Simulation summary

We ran HSE06 on r²SCAN geometries on an In atom (neighbours O at 2.02, 2.04, 2.10, 2.17 and 2.39 Å; nearest metal Zn at 2.95 Å; 4.6 Å from the defect) at interstitial H (charge 0; as H on metal; nearest metals In at 1.8 Å, Ga at 3.0 Å, Ga at 3.6 Å, Zn at 3.6 Å and Zn at 4.3 Å) in amorphous InGaZnO4 of low density (4.75 g/cm³) (remark: a learned potential made the glass; the structure isn't a minimum in HSE06; this form is never the stable one in HSE06) and found that its Ns↑ − Ns↓ in the atom's PAW sphere is -0.003 electrons, its atomic p spin population (PAW sphere) is 0.002 electrons and its d-orbital spin population in the atom's PAW sphere is 0.003 electrons.
When the band of the bend of OH bonded to Si (the lower in wavenumber of 2 such; one mode per cell) at the reacting site after the step O-H* + O-SiMe2(NMe2)* → (O)2SiMe2* + HNMe2 (earlier: SiMe2(NMe2)2 binds at O-H and loses NMe2 as HNMe2) on OH-terminated amorphous SiO2 (4.1 OH nm⁻²) (1.5 nm² cell) is calculated with r²SCAN+rVV10 (remark: such values missed their lab check in r2SCAN+rVV10; one small patch, and a learned potential made the glass; the product may have lower forms), the harmonic frequency ω is 849 cm⁻¹.